First-principles data

Si–O bond cleavage in Si(OH)2F-OSi(OH)3 (a cluster model of SiO2) by HCl in aqueous solution, 3 further explicit waters, etchant at 1 mol/L, its parts already together, associative path by ωB97M-V/C-PCM//B3LYP-D4 (remark: this method missed its lab check; in ωB97M-V/SMD it lies below a neighboring minimum, so is no barrier from that side) => Gibbs energy of the first transition state relative to the separated reactants (Si-Cl forms and H transfer, 25 °C) 73.4 kJ/mol
F⁻ attack on a Sn(OH)3-OSn(OH)3 cluster representing SnO2 with Sn–O bond rupture in aqueous medium, no further explicit waters, etchant at 1 mol/L, a path on which the metal first binds the new group by ωB97M-V/SMD//B3LYP-D4 (remark: this method missed its lab check; in ωB97M-V/SMD it lies below a neighboring minimum, so is no barrier from that side; includes the metal's uptake of water; the metal may hold too few waters; with so few waters the separated reactants lie too high, so the etchant seems too reactive; forms with a further bridge, which can be much lower, were left out) => Gibbs energy of the first transition state relative to the separated reactants (Sn-F forms, 25 °C) -48.3 kJ/mol
HF2⁻-induced Ge–O bond breaking in the oxidized-SiGe model compound GeF3-OSiH3 in water, 3 further explicit waters, etchant at 1 mol/L, associative path by ωB97M-V/C-PCM//B3LYP-D4 (remark: this method missed its lab check; no saddle was found, so a constrained structure stands in for it; in ωB97M-V/SMD it lies below a neighboring minimum, so is no barrier from that side) => Gibbs energy of the first transition state relative to the separated reactants (Ge-F forms, 25 °C) 32.3 kJ/mol
the aqueous cleavage of the Si-H bond of SiH(GeH3)F-H (a cluster model of SiGe) by OH⁻, 3 further explicit waters, etchant at 1 mol/L, associative path by PBE0-D3(BJ)/SMD//B3LYP-D4 (remark: this method missed its lab check; no saddle was found, so a constrained structure stands in for it; in ωB97M-V/SMD it lies below a neighboring minimum, so is no barrier from that side) => Gibbs energy of the first transition state relative to the separated reactants (Si-O forms and H transfer, 25 °C) 31.6 kJ/mol
the aqueous cleavage of the Si-Br bond of SiH2(SiH3)-Br (a cluster model of silicon after a halogen's etch) by HF2⁻, 3 further explicit waters, etchant at 1 mol/L, associative path by PBE0-D3(BJ)/SMD//B3LYP-D4 (remark: this method missed its lab check; no saddle was found, so a constrained structure stands in for it; in ωB97M-V/SMD it lies below a neighboring minimum, so is no barrier from that side) => Gibbs energy of the first transition state relative to the separated reactants (Si-F forms, 25 °C) 30.6 kJ/mol
the aqueous cleavage of the Si-Si bond of Si(SiH3)2F-SiH3 (a cluster model of silicon) by water, 3 further explicit waters, in pure water, associative path by DLPNO-CCSD(T)/CBS//B3LYP-D4 plus ωB97M-V/SMD solvation (remark: this method missed its lab check; in ωB97M-V/SMD it lies below a neighboring minimum, so is no barrier from that side) => Gibbs energy of the first transition state relative to the separated reactants (Si-O forms and 2 H transfers, 25 °C) 93.0 kJ/mol
aqueous hydrolysis of the silicon–nitrogen bond by H2O in silicon nitride modeled as the SiF3-NH2 cluster, 3 further explicit waters, in pure water, associative path by r²SCAN-D4/SMD//B3LYP-D4 (remark: this method missed its lab check; no saddle was found, so a constrained structure stands in for it) => Gibbs energy of the first transition state relative to the separated reactants (Si-O forms, 25 °C) 19.0 kJ/mol
aqueous hydrolysis of the silicon–nitrogen bond by H2O in silicon nitride modeled as the SiF3-N(SiH3)2 cluster, 3 further explicit waters, in pure water, associative path by r²SCAN-D4/SMD//B3LYP-D4 (remark: this method missed its lab check; no saddle was found, so a constrained structure stands in for it) => Gibbs energy of the first transition state relative to the separated reactants (Si-O forms and H transfer, 25 °C) 33.0 kJ/mol